Computed values

crystal	symmetry	theory	calculated energy band gap [eV]
Au2ZrTe3	No. 12	r²SCAN+rVV10	0.36
Ba3Au	Cmcm	r²SCAN+rVV10	0.00